DFT results

When a neutral missing Zr atom (17-fold site) in Zr5Sb3S [P-31m, #162] (54-atom host supercell) is calculated with HSE06 hybrid DFT, the density of states within about 0.4 eV of the Fermi level is 0.453 states/eV per atom.
We ran HSE12s on Sr3Mg9Zn2 [Immm] and found that its density of states within about 0.4 eV of the Fermi level is 0.505 states/eV per atom.
We ran SCAN+rVV10 on the (010) TiCu2 surface [Cmcm, #63] (11.3-Å-thick slab) and found that its density of states within about 0.4 eV of the Fermi level is 0.592 states/eV per atom.
We ran GGA-PBEsol on a neutral missing Si atom (next to 4 Ge, 1 Hf, 5 Si and 4 Ti) in HfTi3Ge2Si6 [C2, #5] (36-atom host supercell) and found that its density of states within about 0.4 eV of the Fermi level is 0.438 states/eV per atom.
We ran GGA-PBEsol on a Cd dopant on an Au site in RhNiAuIn [F-43m, #216] (sublattice concentration 1/8) and found that its density of states within about 0.4 eV of the Fermi level is 0.583 states/eV per atom.
We ran vdW-DF2 on a neutral missing Hf atom (site 2 of 3) in Hf2Se3 [P-31c, #163] (40-atom host supercell) and found that its density of states within about 0.4 eV of the Fermi level is 0.485 states/eV per atom.
We ran r2SCAN meta-GGA on Bi substituting for Ge (next to 3 Hf and 6 Ru) in HfRuGe [Cc] (1 in 12) and found that its density of states within about 0.4 eV of the Fermi level is 0.330 states/eV per atom.
When an As dopant on a Si site in LaAg2Si2 [I4/mmm, #139] (sublattice concentration 1/10) is calculated with r²SCAN+SOC, the density of states within about 0.4 eV of the Fermi level is 0.232 states/eV per atom.
We ran r2SCAN meta-GGA on a neutral Ni vacancy in NiCo2O4 [I41/amd] (28-atom cell) and found that its density of states within about 0.4 eV of the Fermi level is 0.347 states/eV per atom, its spin polarisation near the Fermi level is -64.20 %, its net spin moment of the cell is 8 μB and its largest spin moment on one atom is 1.686 μB.
When an O dopant on a B site in nickel monoboride [Cmcm, #63] (12.5% O-doped) is calculated with r2SCAN meta-GGA, the density of states within about 0.4 eV of the Fermi level is 0.366 states/eV per atom.
We ran r²SCAN+D3(BJ) on a neutral B interstitial in Sr2Pd2Zn3 [C2/m, #12] (28-atom host supercell) and found that its density of states within about 0.4 eV of the Fermi level is 0.403 states/eV per atom.
When a neutral missing O atom (4-fold site) in BaTi4O6 [P4/mmm, #123] (33-atom host supercell) is calculated with SOGGA11, the density of states within about 0.4 eV of the Fermi level is 0.542 states/eV per atom.
When a Fe dopant on a Co site in LaCoAs2 [C2/m, #12] (sublattice concentration 1/8) is calculated with HSE06 hybrid DFT (remark: doubtful: the cell isn't fully relaxed), the density of states within about 0.4 eV of the Fermi level is 0.125 states/eV per atom, the spin polarisation near the Fermi level is -12.24 %, the net spin moment of the cell is 18.59 μB and the largest spin moment on one atom is 3.377 μB.
We ran GGA-PBEsol on a neutral missing Mn atom in NbWCrMn [F-43m, #216] (32-atom host supercell) and found that its density of states within about 0.4 eV of the Fermi level is 0.590 states/eV per atom.
When Zr substituting for Sc in LaScAl4 [F-43m] (1 in 4) is calculated with DFT-LDA, the density of states within about 0.4 eV of the Fermi level is 0.606 states/eV per atom.
We ran optB86b-vdW on Mn5FeGe3 [P63/mcm, #193] and found that its density of states within about 0.4 eV of the Fermi level is 0.870 states/eV per atom, its spin polarisation near the Fermi level is -16.70 % and its largest spin moment on one atom is 2.593 μB.
We ran GGA-PBEsol on Zr substituting for Lu in LuCo3B2 [P6/mmm] (1 in 6) and found that its density of states within about 0.4 eV of the Fermi level is 0.595 states/eV per atom.
When a Sn dopant on an Al site in gamma′-Pt3Al (sublattice concentration 1/8) is calculated with r2SCAN meta-GGA, the density of states within about 0.4 eV of the Fermi level is 0.560 states/eV per atom.
We ran HISS on an Al dopant on a Ge site (next to 4 Ir and 5 Ni) in IrNi3Ge2 [Pmc21, #26] (sublattice concentration 1/8) and found that its density of states within about 0.4 eV of the Fermi level is 0.243 states/eV per atom.
We ran HSE06 hybrid DFT on neutral Si on the S site in Sc3SiS2 [Immm, #71] (30-atom host supercell) and found that its density of states within about 0.4 eV of the Fermi level is 0.196 states/eV per atom.
We ran GGA-PBEsol on Rh2NiAl3 [P4/mmm, #123] and found that its density of states within about 0.4 eV of the Fermi level is 0.376 states/eV per atom.
We ran HISS on Pd3Au2AgSn6 [C2/m, #12] and found that its density of states within about 0.4 eV of the Fermi level is 0.280 states/eV per atom.
We ran HSE12s on a Sn dopant on a Zn site in Ir2Zn2Ga [P4/mbm, #127] (sublattice concentration 1/12) and found that its density of states within about 0.4 eV of the Fermi level is 0.214 states/eV per atom.
We ran GGA-PBEsol on RhAgP2O8 [P-1] (remark: doubtful: it relaxed to a cell whose proportions differ from the given one's by over 8%) and found that its density of states within about 0.4 eV of the Fermi level is 0.500 states/eV per atom, its spin polarisation near the Fermi level is -2.20 % and its largest spin moment on one atom is 0.137 μB.